wurtzite ZnO, (0001) film at 0% biaxial strain, single domain by LDA (remark: not checked against measurements) => elastic stiffness constant C$_{11}$ 221 GPa, elastic stiffness constant C$_{12}$ 139 GPa, elastic stiffness constant C$_{13}$ 124 GPa, elastic stiffness constant C$_{33}$ 239 GPa, elastic stiffness constant C$_{44}$ 38 GPa
wurtzite Zn0.67Mg0.33O with Y on 12.5% of the cation sites and compensating vacancies on 6.25% of the cation sites, stress-free, one quasi-random Zn23Mg16Y6O48 cell, single domain by r2SCAN+rVV10 (remark: not checked against measurements) => elastic stiffness constant C$_{11}$ 143 GPa, elastic stiffness constant C$_{12}$ 93 GPa, elastic stiffness constant C$_{13}$ 81 GPa, elastic stiffness constant C$_{33}$ 143 GPa, elastic stiffness constant C$_{44}$ 34 GPa
wurtzite-structure AlN with an overall cation-site Y fraction of 16.7% and the dopants filling adjacent cation layers along c in turn, fully relaxed Al$_{40}$Y$_{8}$N$_{48}$ supercell, single-domain by r2SCAN (remark: not checked against measurements) => elastic stiffness constant C$_{11}$ 316 GPa, elastic stiffness constant C$_{12}$ 118 GPa, elastic stiffness constant C$_{13}$ 112 GPa, elastic stiffness constant C$_{33}$ 310 GPa, elastic stiffness constant C$_{44}$ 52 GPa
Gd-substituted polar orthorhombic HfO$_{2}$ with Gd on 12.5% of cation sites and 3.12% of the O sites vacant to compensate it, film orientation (001), biaxial strain -2%, alloy model: one Hf$_{28}$Gd$_{4}$O$_{62}$ SQS, domain state: single, tensor axes: 1 = long axis, 3 = P direction from the fluorite reference by r2SCAN+rVV10 (remark: not checked against measurements) => elastic stiffness constant C$_{11}$ 402 GPa, elastic stiffness constant C$_{22}$ 393 GPa, elastic stiffness constant C$_{33}$ 419 GPa, elastic stiffness constant C$_{23}$ 153 GPa, elastic stiffness constant C$_{13}$ 143 GPa, elastic stiffness constant C$_{12}$ 192 GPa
wurtzite AlN with Mg and Zr substituting for 12.5% and 12.5% of all cations, respectively, and occupying entire [0001] cation columns, fully relaxed Al$_{36}$Mg$_{6}$Zr$_{6}$N$_{48}$ supercell, single-domain by r2SCAN (remark: not checked against measurements) => elastic stiffness constant C$_{11}$ 333 GPa, elastic stiffness constant C$_{12}$ 142 GPa, elastic stiffness constant C$_{13}$ 112 GPa, elastic stiffness constant C$_{33}$ 291 GPa, elastic stiffness constant C$_{44}$ 107 GPa
wz-Ga$_{0.75}$Sc$_{0.25}$N with a cation-site Gd concentration of 12.5%, zero stress, one Ga$_{30}$Sc$_{12}$Gd$_{6}$N$_{48}$ special quasirandom structure (SQS), single-domain by r2SCAN (remark: not checked against measurements) => elastic stiffness constant C$_{11}$ 250 GPa, elastic stiffness constant C$_{12}$ 135 GPa, elastic stiffness constant C$_{13}$ 117 GPa, elastic stiffness constant C$_{33}$ 205 GPa, elastic stiffness constant C$_{44}$ 73 GPa
wz-Al$_{0.75}$Sc$_{0.25}$N with Hf and compensating vacancies on 6.25% and 2.08% of the cation lattice sites, respectively, (0001) layer biaxially strained by 0%, one quasi-random Al$_{32}$Sc$_{12}$Hf$_{3}$N$_{48}$ structure, one polar domain by LDA (remark: not checked against measurements) => elastic stiffness constant C$_{11}$ 302 GPa, elastic stiffness constant C$_{12}$ 161 GPa, elastic stiffness constant C$_{13}$ 135 GPa, elastic stiffness constant C$_{33}$ 200 GPa, elastic stiffness constant C$_{44}$ 106 GPa
charge-compensated La/Si co-doped polar orthorhombic ZrO$_{2}$ (Pca2_1) with La on 12.5% and Si on 6.25% of cation sites and vacancies on 3.12% of O sites, fully relaxed, one Zr$_{26}$La$_{4}$Si$_{2}$O$_{62}$ special quasirandom structure (SQS), single-domain, x_1 along the long axis and x_3 along P, with P referenced to fluorite by LDA (remark: not checked against measurements; the polar phase is strongly distorted) => elastic stiffness constant C$_{11}$ 290 GPa, elastic stiffness constant C$_{22}$ 322 GPa, elastic stiffness constant C$_{33}$ 312 GPa, elastic stiffness constant C$_{23}$ 125 GPa, elastic stiffness constant C$_{13}$ 110 GPa, elastic stiffness constant C$_{12}$ 127 GPa
wz-Al$_{0.75}$Sc$_{0.25}$N with a cation-site B concentration of 8.33%, (0001) layer biaxially strained by -2%, one quasi-random Al$_{32}$Sc$_{12}$B$_{4}$N$_{48}$ structure, one polar domain by PBEsol (remark: not checked against measurements) => elastic stiffness constant C$_{11}$ 300 GPa, elastic stiffness constant C$_{12}$ 149 GPa, elastic stiffness constant C$_{13}$ 122 GPa, elastic stiffness constant C$_{33}$ 268 GPa, elastic stiffness constant C$_{44}$ 80 GPa
wurtzite AlN with 8.33% Ca and 8.33% Hf on the cation sublattice, (0001) layer biaxially strained by 0%, one quasi-random Al$_{40}$Ca$_{4}$Hf$_{4}$N$_{48}$ structure, one polar domain by r2SCAN+rVV10 (remark: not checked against measurements) => elastic stiffness constant C$_{11}$ 331 GPa, elastic stiffness constant C$_{12}$ 140 GPa, elastic stiffness constant C$_{13}$ 118 GPa, elastic stiffness constant C$_{33}$ 290 GPa, elastic stiffness constant C$_{44}$ 101 GPa
polar orthorhombic (Pca21) ZrO2 with Y on 12.5% of the cation sites and compensating vacancies on 3.12% of the O sites, with the dopants filling adjacent cation planes in turn, normal to the polar phase's a axis, stress-free, Zr28Y4O62 cell, single domain, axis 1 the long one and 3 along the polarization as counted from fluorite by HSE06 (remark: not checked against measurements; the polar phase is strongly distorted) => elastic stiffness constant C$_{11}$ 321 GPa, elastic stiffness constant C$_{22}$ 402 GPa, elastic stiffness constant C$_{33}$ 389 GPa, elastic stiffness constant C$_{23}$ 124 GPa, elastic stiffness constant C$_{13}$ 96 GPa, elastic stiffness constant C$_{12}$ 115 GPa
Sc-substituted polar orthorhombic HfO$_{2}$ with Sc on 6.25% of cation sites and 1.56% of the O sites vacant to compensate it, fully relaxed, one Hf$_{30}$Sc$_{2}$O$_{63}$ special quasirandom structure (SQS), single-domain, x_1 along the long axis and x_3 along P, with P referenced to fluorite by r2SCAN (remark: not checked against measurements) => elastic stiffness constant C$_{11}$ 375 GPa, elastic stiffness constant C$_{22}$ 403 GPa, elastic stiffness constant C$_{33}$ 406 GPa, elastic stiffness constant C$_{23}$ 132 GPa, elastic stiffness constant C$_{13}$ 111 GPa, elastic stiffness constant C$_{12}$ 144 GPa
La-substituted polar orthorhombic HfO$_{2}$ with La on 6.25% of cation sites and 1.56% of the O sites vacant to compensate it, film orientation (111), biaxial strain -1%, alloy model: one Hf$_{30}$La$_{2}$O$_{63}$ SQS, domain state: single, tensor axes: 1 = long axis, 3 = P direction from the fluorite reference by PBEsol (remark: not checked against measurements) => elastic stiffness constant C$_{11}$ 375 GPa, elastic stiffness constant C$_{22}$ 366 GPa, elastic stiffness constant C$_{33}$ 369 GPa, elastic stiffness constant C$_{23}$ 129 GPa, elastic stiffness constant C$_{13}$ 123 GPa, elastic stiffness constant C$_{12}$ 151 GPa
wurtzite GaN with 8.33% Zn and 8.33% Ge on the cation sublattice, zero stress, one Ga$_{40}$Zn$_{4}$Ge$_{4}$N$_{48}$ special quasirandom structure (SQS), single-domain by PBEsol (remark: not checked against measurements) => elastic stiffness constant C$_{11}$ 334 GPa, elastic stiffness constant C$_{12}$ 126 GPa, elastic stiffness constant C$_{13}$ 92 GPa, elastic stiffness constant C$_{33}$ 367 GPa, elastic stiffness constant C$_{44}$ 88 GPa
wurtzite AlN with Sc on 33.3% of the cation sites, (0001) film at 0% biaxial strain, one quasi-random Al32Sc16N48 cell, single domain by r2SCAN+rVV10 (remark: not checked against measurements) => elastic stiffness constant C$_{11}$ 314 GPa, elastic stiffness constant C$_{12}$ 152 GPa, elastic stiffness constant C$_{13}$ 135 GPa, elastic stiffness constant C$_{33}$ 209 GPa, elastic stiffness constant C$_{44}$ 103 GPa
Y-substituted polar orthorhombic Hf$_{0.5}$Zr$_{0.5}$O$_{2}$ with Y on 6.25% of cation sites and 1.56% of the O sites vacant to compensate it, film orientation (111), biaxial strain +1%, alloy model: one Hf$_{15}$Zr$_{15}$Y$_{2}$O$_{63}$ SQS, domain state: single, tensor axes: 1 = long axis, 3 = P direction from the fluorite reference by r2SCAN (remark: not checked against measurements) => elastic stiffness constant C$_{11}$ 320 GPa, elastic stiffness constant C$_{22}$ 376 GPa, elastic stiffness constant C$_{33}$ 376 GPa, elastic stiffness constant C$_{23}$ 120 GPa, elastic stiffness constant C$_{13}$ 92 GPa, elastic stiffness constant C$_{12}$ 121 GPa
polar orthorhombic (Pca21) ZrO2 with Ga on 6.25% of the cation sites and Ta on 6.25% of the cation sites, stress-free, one quasi-random Zr28Ga2Ta2O64 cell, single domain, axis 1 the long one and 3 along the polarization as counted from fluorite by PBEsol (remark: not checked against measurements) => elastic stiffness constant C$_{11}$ 321 GPa, elastic stiffness constant C$_{22}$ 360 GPa, elastic stiffness constant C$_{33}$ 365 GPa, elastic stiffness constant C$_{23}$ 123 GPa, elastic stiffness constant C$_{13}$ 97 GPa, elastic stiffness constant C$_{12}$ 123 GPa
polar orthorhombic (Pca21) ZrO2 with Ba on 6.25% of the cation sites and W on 6.25% of the cation sites, stress-free, one quasi-random Zr28Ba2W2O64 cell, single domain, axis 1 the long one and 3 along the polarization as counted from fluorite by HSE06 (remark: not checked against measurements; the polar phase is strongly distorted) => elastic stiffness constant C$_{11}$ 189 GPa, elastic stiffness constant C$_{22}$ 297 GPa, elastic stiffness constant C$_{33}$ 328 GPa, elastic stiffness constant C$_{23}$ 115 GPa, elastic stiffness constant C$_{13}$ 58 GPa, elastic stiffness constant C$_{12}$ 76 GPa
polar orthorhombic (Pca21) HfO2 with Mg on 9.38% of the cation sites and compensating vacancies on 4.69% of the O sites, stress-free, one quasi-random Hf29Mg3O61 cell, single domain, axis 1 the long one and 3 along the polarization as counted from fluorite by HSE06 (remark: not checked against measurements) => elastic stiffness constant C$_{11}$ 323 GPa, elastic stiffness constant C$_{22}$ 380 GPa, elastic stiffness constant C$_{33}$ 382 GPa, elastic stiffness constant C$_{23}$ 120 GPa, elastic stiffness constant C$_{13}$ 96 GPa, elastic stiffness constant C$_{12}$ 125 GPa
polar orthorhombic (Pca21) Hf0.5Zr0.5O2 with Ca on 6.25% of the cation sites and compensating vacancies on 3.12% of the O sites, stress-free, one quasi-random Hf15Zr15Ca2O62 cell, single domain, axis 1 the long one and 3 along the polarization as counted from fluorite by r2SCAN+rVV10 (remark: not checked against measurements) => elastic stiffness constant C$_{11}$ 359 GPa, elastic stiffness constant C$_{22}$ 371 GPa, elastic stiffness constant C$_{33}$ 375 GPa, elastic stiffness constant C$_{23}$ 127 GPa, elastic stiffness constant C$_{13}$ 118 GPa, elastic stiffness constant C$_{12}$ 147 GPa
polar orthorhombic (Pca21) ZrO$_{2}$ with La on 12.5% of the cation sites and compensating vacancies on 3.12% of the O sites, with the dopants filling adjacent cation planes in turn, normal to the polar phase's b axis, no applied stress, Zr$_{28}$La$_{4}$O$_{62}$ model cell, single-domain crystal, axis convention: 1 the longest axis, 3 parallel to P on the fluorite-referenced branch by LDA (remark: not checked against measurements; linear only in small strains) => elastic stiffness constant C$_{11}$ 309 GPa, elastic stiffness constant C$_{22}$ 362 GPa, elastic stiffness constant C$_{33}$ 357 GPa, elastic stiffness constant C$_{23}$ 140 GPa, elastic stiffness constant C$_{13}$ 112 GPa, elastic stiffness constant C$_{12}$ 151 GPa
charge-compensated La/Ce co-doped polar orthorhombic ZrO$_{2}$ (Pca2_1) with La on 12.5% and Ce on 6.25% of cation sites and vacancies on 3.12% of O sites, fully relaxed, one Zr$_{26}$La$_{4}$Ce$_{2}$O$_{62}$ special quasirandom structure (SQS), single-domain, x_1 along the long axis and x_3 along P, with P referenced to fluorite by r2SCAN (remark: not checked against measurements; the polar phase is strongly distorted) => elastic stiffness constant C$_{11}$ 302 GPa, elastic stiffness constant C$_{22}$ 357 GPa, elastic stiffness constant C$_{33}$ 356 GPa, elastic stiffness constant C$_{23}$ 131 GPa, elastic stiffness constant C$_{13}$ 105 GPa, elastic stiffness constant C$_{12}$ 117 GPa
wurtzite Zn0.67Mg0.33O with La on 12.5% of the cation sites and compensating vacancies on 6.25% of the cation sites, stress-free, one quasi-random Zn23Mg16La6O48 cell, single domain by LDA (remark: not checked against measurements) => elastic stiffness constant C$_{11}$ 149 GPa, elastic stiffness constant C$_{12}$ 88 GPa, elastic stiffness constant C$_{13}$ 80 GPa, elastic stiffness constant C$_{33}$ 158 GPa, elastic stiffness constant C$_{44}$ 33 GPa
wurtzite Al$_{0.67}$Sc$_{0.33}$N with 4.17% Mg and 4.17% Hf on the cation sublattice, zero stress, one Al$_{28}$Sc$_{16}$Hf$_{2}$Mg$_{2}$N$_{48}$ special quasirandom structure (SQS), single-domain by r2SCAN (remark: not checked against measurements) => elastic stiffness constant C$_{11}$ 296 GPa, elastic stiffness constant C$_{12}$ 145 GPa, elastic stiffness constant C$_{13}$ 132 GPa, elastic stiffness constant C$_{33}$ 192 GPa, elastic stiffness constant C$_{44}$ 100 GPa